First-principles data

With r2SCAN+rVV10, we obtain for the etch step (*O)Si(CH3)3 + HCl(g) → *OH + SiCl(CH3)3(g) (HCl breaking the last Si-O back bond) on OH-terminated SiO2(101) (α-cristobalite, single silanols, 4.9 OH nm⁻²) (simulation cell of 1.63 nm²) (remark: charges from the smooth valence density) a Bader effective charge of the reacting O atom at the reaction's saddle point of -1.51 e, a Bader effective charge of the reacting Si atom at the reaction's saddle point of 2.72 e, a Bader effective charge of the reacting Cl atom at the reaction's saddle point of -0.72 e and a Bader effective charge of the reacting H atom at the reaction's saddle point of 0.69 e. Calculations on the reaction O-H* + O-SiH3* → (O)2SiH2* + H2 (later ligand exchange; following O-H* + SiH3(NiPr2) → O-SiH3* + HNiPr2; the grafted Si is bonded to one O of the surface) on (0001)-oriented α-Al2O3 with a hydroxylated surface, 15.3 bridge-bonded OH per nm² (A = 1.37 nm² per surface cell) with r2SCAN+rVV10 yield a Bader partial charge of the reacting oxygen atom at the transition state of -1.57 e and a Bader partial charge of the reacting silicon atom at the transition state of 3.05 e. Calculations on the reaction Ru(tmm)(CO)3 → Ru(tmm)(CO)2* + CO (Ru(tmm)(CO)3 = tricarbonyl(trimethylenemethane)ruthenium) at a full inhibitor layer of bis(dimethylamino)dimethylsilane (bound by SiMe2(NMe2)2 + H* → SiC4H12N* + C2H7N; 2.0 per nm²), less one molecule per cell, on β-Si3N4(0001) surface terminated with 6.0 OH nm⁻² and 6.0 NH nm⁻² (A = 1.50 nm² per cell) with r2SCAN+rVV10 (remark: the reference layer relaxed to a lower form; the slab has a lower form) yield an atoms-in-molecules (AIM) charge of the reacting O atom at the transition state of -1.47 e, an atoms-in-molecules (AIM) charge of the reacting Ru atom at the transition state of 0.89 e and an atoms-in-molecules (AIM) charge of the reacting C atom at the transition state of 1.13 e. With r2SCAN+rVV10, we obtain for the reaction [C5H6O2]H* + HfCp(NMe2)3 → [C5H6O2]Hf(C5H5)(NMe2)2* + HNMe2 (HfCp(NMe2)3 = (cyclopentadienyl)tris(dimethylamido)hafnium) at a full inhibitor layer of acetylacetone (enol) (bound by Hacac → C5H7O2* + ½ H2; 2.5 per nm²), less one molecule per cell, on clean (0001) surface of ruthenium (A = 1.57 nm² per cell) an atoms-in-molecules (AIM) charge of the reacting O atom at the transition state of -1.17 e, an atoms-in-molecules (AIM) charge of the reacting H atom at the transition state of 0.62 e, an atoms-in-molecules (AIM) charge of the reacting Hf atom at the transition state of 2.36 e and an atoms-in-molecules (AIM) charge of the reacting N atom at the transition state of -1.26 e. Calculations on the reaction C4H12NOSi* + H2 → C4H13NOSi + H* at a full inhibitor layer of bis(dimethylamino)dimethylsilane (bound by SiMe2(NMe2)2 + H* → SiC4H12N* + C2H7N; 3.1 per nm²) on non-crystalline Ta2O5 with 4.7 surface OH groups per square nanometer (A = 1.27 nm² per cell) with r2SCAN+rVV10 (remark: an unconfirmed saddle; one patch of a glass that a learned potential made; the slab has a lower form) yield an atoms-in-molecules (AIM) charge of the reacting O atom at the transition state of -1.45 e. Calculations on the reaction O-H* + Hf(MeCp)2Me2 → O-Hf(MeCp)2Me* + CH4 (Hf(MeCp)2Me2 = dimethylbis(methylcyclopentadienyl)hafnium) at a full inhibitor layer of aniline (bound by aniline + OH* → C6H6N* + H2O; 4.2 per nm²), less one molecule per cell, on amorphous HfO2 with 6.7 OH per nm² (1.19 nm² cell) with r2SCAN+rVV10 (remark: a surface atom is drawn up, over an unknown barrier; an unconfirmed saddle; one patch of a glass that a learned potential made) yield an atoms-in-molecules (AIM) charge of the reacting O atom at the transition state of -1.28 e, an atoms-in-molecules (AIM) charge of the reacting H atom at the transition state of 0.52 e, an atoms-in-molecules (AIM) charge of the reacting Hf atom at the transition state of 2.21 e and an atoms-in-molecules (AIM) charge of the reacting C atom at the transition state of -0.47 e. Calculations on the reaction O-H* + MoCl5 → O-MoCl4* + HCl at a full inhibitor layer of (dimethylamino)trimethylsilane (bound by SiMe3(NMe2) + H* → SiC3H9* + C2H7N; 2.8 per nm²) on Cu2O(100) with 5.6 bridging OH per nm² (a model of copper's native oxide) (1.43 nm² cell) with r2SCAN+rVV10 (remark: an unconfirmed saddle) yield an atoms-in-molecules (AIM) charge of the reacting O atom at the transition state of -1.01 e, an atoms-in-molecules (AIM) charge of the reacting H atom at the transition state of 0.41 e, an atoms-in-molecules (AIM) charge of the reacting Mo atom at the transition state of 2.07 e and an atoms-in-molecules (AIM) charge of the reacting Cl atom at the transition state of -0.47 e. With r2SCAN+rVV10, we obtain for the reaction O-[C5H13O2Si]* + HfCl4 → O-HfCl3* + [C5H13O2Si]Cl* at a full inhibitor layer of trimethoxy(propyl)silane (bound by Si(nPr)(OMe)3 + H* → SiC5H13O2* + CH4O; 2.0 per nm²) on non-crystalline TiO2 with 4.1 surface OH groups per square nanometer (A = 1.46 nm² per cell) (remark: one patch of a glass that a learned potential made) an atoms-in-molecules (AIM) charge of the reacting O atom at the transition state of -1.26 e, an atoms-in-molecules (AIM) charge of the reacting Si atom at the transition state of 3.10 e, an atoms-in-molecules (AIM) charge of the reacting Hf atom at the transition state of 2.55 e and an atoms-in-molecules (AIM) charge of the reacting Cl atom at the transition state of -0.72 e. With r2SCAN+rVV10, we obtain for the reaction MoO2Cl2 → MoOCl2* + O* at a full inhibitor layer of butanal (bound by butanal → C4H7O* + ½ H2; 5.9 per nm²), less one molecule per cell, on clean (110) surface of molybdenum (A = 1.54 nm² per cell) (remark: the inhibitors move aside, over an unknown barrier) an atoms-in-molecules (AIM) charge of the reacting O atom at the transition state of -1.11 e. Calculations on the reaction O-H* + Ru(EtCp)2 → O-Ru(EtCp)* + EtCpH (Ru(EtCp)2 = bis(ethylcyclopentadienyl)ruthenium) at a full inhibitor layer of acetic acid (bound by AcOH + OH* → C2H3O2* + H2O; 4.5 per nm²), less one molecule per cell, on hydroxylated m-ZrO2(-111) with 4.5 bridging OH/nm² (A = 1.33 nm² per cell) with r2SCAN+rVV10 yield an atoms-in-molecules (AIM) charge of the reacting O atom at the transition state of -1.25 e, an atoms-in-molecules (AIM) charge of the reacting H atom at the transition state of 0.39 e, an atoms-in-molecules (AIM) charge of the reacting Ru atom at the transition state of 0.82 e and an atoms-in-molecules (AIM) charge of the reacting C atom at the transition state of -0.23 e. Calculations on the etch step *GaF2 + HCl(g) → *GaF2-Cl + H (on 1 F) (HCl splitting its H-Cl bond) on fluorinated β-Ga2O3(010), with 2.9 terminal F and 8.7 bridging F per nm² (at a site with one Ga that starts bonded to F at 1.75, F at 1.99, O at 1.87, O at 1.87 and O at 2.05 Å, 1.37 nm² cell) with r2SCAN+rVV10 (remark: the path only exchanges a proton, and ends with the molecule whole; the surface is metastable, as it has a lower form; charges from the smooth valence density) yield a Bader effective charge of the reacting O atom at the reaction's saddle point of -1.30 e, a Bader effective charge of the reacting Ga atom at the reaction's saddle point of 2.01 e, a Bader effective charge of the reacting Cl atom at the reaction's saddle point of -0.48 e and a Bader effective charge of the reacting H atom at the reaction's saddle point of 0.54 e.